Calculated properties

SrOs4Sb12 in Im-3 | r2SCAN | states at the Fermi level: 0.87 per eV per atom
MgAlF6 in No. 225 | r2SCAN | magnetisation: 0.11 T | spin polarisation at Fermi level: -100 %
monazite NdPO4 | r2SCAN | hole mass (along b): 2.3 m_e | hole mass (at 14° from the normal to the ab plane): 7.6 m_e | hole mass (at 14° from a): 8.8 m_e
Cs2CuH4F10 in No. 14 | r2SCAN | other spins edge below the valence band top: 0.66 eV | other spins edge above the conduction band bottom: 0.54 eV
InPuO4(OH)2 in P-1 | r2SCAN shifted to the HSE06 gap | refractive index at long wavelengths: 2.10 | electronic permittivity: 4.39 | refractive index at 589 nm: 2.19 | birefringence at long wavelengths: 0.374 | birefringence at 589 nm: 0.422 | Abbe number: 14
Cs3KCo2Br8 in No. 164 | r2SCAN+U+rVV10 | nearest neighbours (Co–Br): 2.36 Å | nearest neighbours (K–Br): 3.07 Å | nearest neighbours (Cs–Br): 3.44 Å
Mn3Se4 in P-1 | r2SCAN | mean Bader charge (Mn): 1.18 e | mean Bader charge (Se): -0.88 e
YMg3Pd12 in P4/mmm | r2SCAN | states at the Fermi level per eV per atom of its element (Y 4d): 0.46 | states at the Fermi level per eV per atom of its element (Pd 4d): 0.83
Na4Cd3Se5 in No. 62 | r2SCAN+rVV10 | nearest neighbours (Cd–Se): 2.62 Å | nearest neighbours (Na–Se): 2.82 Å
MgGa9Al2 in No. 191 | r2SCAN | volume: 17.9 Å³/atom
NaBiSeS in R3m | r2SCAN+rVV10 | volume: 24.9 Å³/atom
Ba2AgTe in Cmcm | r2SCAN+rVV10 | resistivity times mean free path along worst axis: 190 ×10⁻¹⁶ Ω m²
Rb3HgF6 in No. 14 | r2SCAN shifted to the HSE06 gap | refractive index at 589 nm (along b): 1.60 | refractive index at 589 nm (perpendicular to the bc plane): 1.65 | refractive index at 589 nm (along c): 1.71
FeCo2CuN in No. 123 | r2SCAN | mean Bader charge (Fe): 0.74 e | mean Bader charge (Co): 0.45 e | mean Bader charge (Cu): -0.19 e | mean Bader charge (N): -1.44 e
Ba2TaN3 in C2/c | r2SCAN | hole mass (at 29° from a): 1.9 m_e | hole mass (at 29° from the normal to the ab plane): 4.2 m_e | hole mass (along b): 5.9 m_e
MnCo in Imma | r2SCAN | mean spins with what they induce (Mn): 3.58 μB | mean spins with what they induce (Co): 1.68 μB
MgAl2O4 in R3m | HSE06 | calculated least direct gap: 6.36 eV | calculated band gap with spin-orbit coupling: 6.35 eV
SrMg2SnSi in No. 107 | r2SCAN | shear modulus: 31.0 GPa | Young's modulus: 76.6 GPa | Poisson ratio: 0.24 | density: 3.72 g/cm³ | hydrostatic bulk modulus: 48.2 GPa | universal anisotropy index: 0.15
BaNiSn3 in Pmn21 | r2SCAN | interband ε2 (3 eV): 12 | interband ε2 (5 eV): 6.2
Ta2Nb7 in No. 12 | r2SCAN | shear modulus: 36.8 GPa | Young's modulus: 103 GPa | Poisson ratio: 0.40 | density: 10.4 g/cm³ | hydrostatic bulk modulus: 181 GPa | universal anisotropy index: 0.77
LaZr2Zn9 in R-3m | r2SCAN | quadrupole coupling size (Zr): 9.04 MHz | highest NQR line (Zr): 2.71 MHz
K2Sc2As2O in No. 139 | r2SCAN | shear modulus: 30.0 GPa | Young's modulus: 73.2 GPa | Poisson ratio: 0.22 | density: 3.44 g/cm³ | hydrostatic bulk modulus: 36.9 GPa | universal anisotropy index: 2.7
CsNaMoBr6 in No. 149 | r2SCAN+U+rVV10 | site moments (Mo): 1.62 μB
Mg4GaSn4 in No. 139 | r2SCAN | mean Bader charge (Mg): 1.44 e | mean Bader charge (Ga): -1.00 e | mean Bader charge (Sn): -1.19 e